Calculated properties

1. hydroxylated α-cristobalite SiO₂(101) (single silanols, 4.9 OH/nm²), O atom (in ClH3MoO3; bonded to H and Mo; accepting an H bond from O; one of 2 alike) of the adsorbed product of the step O-MoCl2(OH)2* + H2O → O-MoCl(OH)3* + HCl (earlier: MoCl5 binds at O-H and loses Cl as HCl, then H2O replaces the grafted group's Cl with OH, releasing HCl (twice)), adsorbate coverage of 0.61 per nm²: r2SCAN ΔSCF on r2SCAN+rVV10 geometries (remark: not checked against measurements; the product may have lower forms) O 1s chemical shift referenced to the oxygen atom bonded to 2 H in the free H₂O molecule -2.53 eV, initial-state contribution to the oxygen 1s chemical shift from oxygen with 2 bonded hydrogen neighbours in H₂O vapour 0.49 eV, O 1s core-level shift minus its initial-state part, relative to O bonded to 2 H in gas-phase H₂O -3.02 eV
2. amorphous InGaZnO4 (cooled at 270 K/ps), O atom (neighbours Zn at 1.94 Å (which has 4 O), In at 2.05 Å (5 O), In at 2.06 Å (5 O)), defect-free, quenched sample 2: r2SCAN ΔSCF (remark: not checked against measurements; a learned potential made the glass) O 1s core-level binding energy shift relative to the O average in the defect-free film -0.77 eV